Simulation summary

Adsorbed atomic O on the (111) surface of Al (Fm-3m) (unreconstructed, with the B step (close-packed, with a triangular microfacet), on the vicinal (332) surface with terraces 13.1 Å wide, one O per 8.5 Å of step, with O at the step, bonded to 2 Al of the step's edge and 1 Al of the step's foot) was studied in RPBE on rescaled PBEsol geometries (remark: not checked against measurements), where its energy relative to its best terrace site equals 0.06 eV.
Within GGA-PBEsol, B atom adsorption on the (111) surface of Cu (Fm-3m) (unreconstructed, with the A step (close-packed, with a square microfacet), on the vicinal (557) surface with terraces 12.4 Å wide, one B per 7.6 Å of step, with B in the terrace's middle, in an hcp hollow, bonded to 3 Cu of the terrace) (remark: not checked against measurements) is found to have an energy relative to its best terrace site of 0.01 eV.
I atom adsorption on the (0001) surface of Ru (P63/mmc) (unreconstructed, with the A step (close-packed, with a square microfacet), on the vicinal (01-19) surface with terraces 10.5 Å wide on average, between A and B steps in turn, one I per 8.1 Å of step, with I in the terrace's middle, in an hcp hollow, bonded to 3 Ru of the terrace) was studied in RPBE on rescaled PBEsol geometries (remark: not checked against measurements), where its energy relative to its best terrace site equals 0.07 eV.